First-principles data

tetragonal rutile SnO2, Ag at the Sn position, charge -1, spin 1, about D2h symmetry
functional: PBEsol on HSE06 geometries
total spin population on the Ag atoms: 0.78 electrons
total spin population on the O atoms: 1.18 electrons
total spin population on the Sn atoms: 0.05 electrons

monoclinic HfO2, Ag at the Hf position, charge -2, spin 1/2, about C1 symmetry
functional: PBEsol on HSE06 geometries
total spin population on the Ag atoms: 0.45 electrons
total spin population on the Hf atoms: 0.02 electrons
total spin population on the O atoms: 0.53 electrons

B4 ZnO, Li in an interstitial position paired with Ag at the Zn position, charge +1, spin 1/2, about Cs symmetry
functional: DD-PBE0 on HSE06 geometries
total spin population on the Ag atoms: 0.41 electrons
total spin population on the Li atoms: 0.00 electrons
total spin population on the O atoms: 0.57 electrons
total spin population on the Zn atoms: 0.03 electrons